Simulation summary

DFT-PBEsol gives HfNiSi (F-43m) (-1.5% biaxial strain in the (001) plane) (remark: doubtful) a static permittivity of 24.1.

PBE+D3(BJ) gives Mg2Zn3O5 (Imm2) (remark: doubtful) a hole mass (harmonic mean over directions) of 1.206 m_e.

HSEsol gives Na3CuI4 (R-3m) (at 1 GPa) a calculated smallest direct gap of 3.353 eV.

DFT-PBE gives an isolated sheet of SnZrF6 (under an in-plane biaxial strain of -0.5%) an ionization energy of 6.94 eV.

DFT-PBE gives cubic TiGe2TaO6 (Fm-3m) (remark: doubtful: it includes the strain energy of another functional's geometry) an energy of formation of -1.96 eV/atom.

DFT-r2SCAN predicts that AgAu3 (Pm-3m) (on the lattice of CuAu3) has a lowest optical phonon at the zone centre (negative if imaginary) of 103.1 cm⁻¹.

PBE+D3(BJ) gives hexagonal SbNbS4 (P-6m2) a density of states within about 0.2 eV of the Fermi level of 0.639 states/eV per atom.

PBE+D3(BJ) gives monoclinic RbK5Br6 (C2/m) an energy of formation of -2.13 eV/atom.

DFT-PBEsol gives orthorhombic Co2SiGe (Pmc2_1) (+0.8% [100] uniaxial strain) a density of states within about 0.2 eV of the Fermi level of 0.699 states/eV per atom.

DFT-PBEsol predicts that tetragonal SmLaSb2Te2 (P4mm) (biaxially strained by +1.5% in the (100) plane, cell otherwise fixed) has a density of states within about 0.2 eV of the Fermi level of 1.515 states/eV per atom, a spin polarisation near the Fermi level of 83.26 %, a largest spin moment on one atom of 5.330 μB, an energy relative to the unstrained cell of 4.863 meV/atom and a mean in-plane stress, positive in tension of 1.741 GPa.

SevenNet-0 (machine-learned potential) gives trigonal CoRhAl (P3m1) a bulk modulus of 165 GPa.

DFT-PBE predicts that orthorhombic Ag5CuSn2 (Pmm2) (+0.75% [100] uniaxial strain) has a volume of 18.9 Å³/atom.